DFT results

| Formula | Symmetry | Case | Theory | Result |
|---|---|---|---|---|
| RaSr2RhO5 | Immm | on the lattice of BaSr2RhO5 | r2SCAN | mean distance to the nearest neighbour 2.217 Å; mean distance from the Ra site to its 10 nearest neighbours 2.940 Å |
| orthorhombic ZrTi₂Pt | Ama2, orthorhombic | same cell size and shape as Ti₂VPt | r2SCAN | mean distance to the nearest neighbour 2.517 Å; mean distance from the Zr site to its 14 nearest neighbours 2.878 Å |
| orthorhombic ordered Ge₁.₅Si₁.₅C₂ | Imm2, orthorhombic | +1.5% shear, axes [010] and [100] | r2SCAN | mean distance to the nearest neighbour 1.958 Å; shortest distance from C to its first shell of neighbours 1.924 Å; longest distance from C to its first shell of neighbours 2.009 Å |
| GaAlP2 | P3m1 | +2% biaxial strain in the (0001) plane, other dimensions held | PBEsol | mean distance to the nearest neighbour 2.388 Å; shortest distance from Ga to its first shell of neighbours 2.383 Å; longest distance from Ga to its first shell of neighbours 2.397 Å |
| tetragonal ordered Ba₀.₈Ca₀.₂O | I4/m, tetragonal | same cell size and shape as Sr₄CaO₅ | r2SCAN | mean distance to the nearest neighbour 2.415 Å; mean distance from the Ba site to its 6 nearest neighbours 2.607 Å |
| cubic LaPd₅ | F4̄3m, cubic | same cell size and shape as LaCu₅ | r2SCAN | mean distance to the nearest neighbour 2.664 Å; mean distance from the Pd site to its first shell of neighbours 2.712 Å |
| orthorhombic PbO₂ | Pnma, orthorhombic | (010)-plane biaxial strain: +1.5%, cell clamped out of plane | r2SCAN | mean distance to the nearest neighbour 2.229 Å; shortest distance from Pb to its first shell of neighbours 2.214 Å; longest distance from Pb to its first shell of neighbours 2.345 Å |
| Sr2Au3AlGe4 | P-4m2 | +1.6% uniaxial strain along [001], other dimensions held | r2SCAN | mean distance to the nearest neighbour 2.764 Å; shortest distance from Al to its first shell of neighbours 2.671 Å; longest distance from Al to its first shell of neighbours 2.671 Å |